[PBEsol+D3(BJ)] cubic MgTe (space group Fm-3m), (110) face, t_film = 8.4 Å (remark: doubtful: it includes the strain energy of another functional's geometry): surface energy = 0.82 J/m2
[DFT-r2SCAN] trigonal Ti3GaBe2 (space group P-3m1), neutral Ga antisite on the Be site (GaBe), 36-atom cell, chemical potentials of the pure elements: E_f = -0.35 eV
[MACE-MPA-0 (machine-learned potential)] rhombohedral TiAl2BaO6 (space group R-3): bulk modulus K = 104 GPa
[DFT-PBE] Li3PS2Se2 (space group Fmm2), (110) surface, 14.4 Å film: IP = 5.96 eV
[r²SCAN+rVV10] monoclinic ordered GeS0.5Se0.5 (space group P2_1/m), isolated sheet, 2-layer: E_vac − E_CBM = 3.53 eV
[DFT-PBE] monoclinic Ta4ZrC5 (space group C2/m), Mo at the Ta position (MoTa) (site 2 of 2), substituted fraction x = 1/12 (remark: doubtful: it includes the strain energy of another functional's geometry): ΔE_sub = 1.49 eV
[PET-MAD-S 1.6 (machine-learned potential)] hexagonal NbTaZr2N4 (space group P-6m2), neutral Ta antisite on the Nb site (TaNb), 32-atom cell, chemical potentials of the pure elements: E_f = 0.03 eV
[WC] tetragonal VHfO4 (space group P-42_1m), (100) face, t_film = 4.7 Å (remark: doubtful: differences from other cells or methods may come from unequal k-meshes, smearings or other settings): DOS spin polarization near EF = 99.96 %